First-principles data

crystal; symmetry; case; measured; theory; remark; mean electron effective mass [m_e]
Si6GeC5; #157; -1.5% uniaxial strain along [11-20]; -; LAK; -; 0.33
CdZnF4; -; sheet, +1.2% uniaxial strain along a shortest lattice vector; -; PBE+SOC; -; 0.56
In5P4As; #119; -1.5% biaxial strain in the (001) plane; -; r²SCAN; -; 0.06
HfTiSe4; Pc; -; -; GGA-PBE; doubtful; 1.67
LiCuIn2Se4; I-4; -1% biaxial strain in the (001) plane; -; MS2; -; 0.12
Pb3ZrTi2O9; #35; -; -; PBE+U; -; 0.35
ZnTiO3; #12; -; -; PBE+D3(BJ); doubtful; 2.75
Sr5As3H; #193; -; -; DFT-LDA; doubtful; 0.32
orthorhombic tridymite (SiO2); #20; +1% biaxial strain in the (100) plane; SiO2 (amorphous): electron mass 0.5 m_e (film, tunnelling effective mass, thermally grown thin oxide, Fowler-Nordheim tunnelling); GGA-PBE; -; 0.56
MoAsF; #160; +0.75% uniaxial strain along [1-100]; -; PBE+D3(BJ); doubtful; 0.88
19H-SiC; #156; -; SiC (α, wurtzite, P63mc): electron mass 0.6 m_e; r²SCAN; -; 0.40
TiO2(B); -; +3% biaxial strain in the (001) plane, other dimensions held; unstrained TiO2 (anatase, I41/amd): electron mass 1 m_e (single crystal); DFT-LDA; doubtful; 2.46
Ti3SiC4; #215; -; -; GGA-PBEsol; -; 0.76
SrZnPF; #129; -; -; GGA-PBEsol; -; 0.25
W3MoSe8; Imm2; +1% biaxial strain in the (001) plane, other dimensions held; -; GFN1-xTB (tight binding); doubtful; 0.82
La2ScAlO6; #148; -; -; BLYP; doubtful; 3.02